First-principles data

## Sr3CaSc3In4GaO16 (Pm)
r2SCAN results
static relative permittivity εs entering the polaron model: 17.7
textbook estimate of the carrier saturation velocity v_sat: 1.36 10⁵ m/s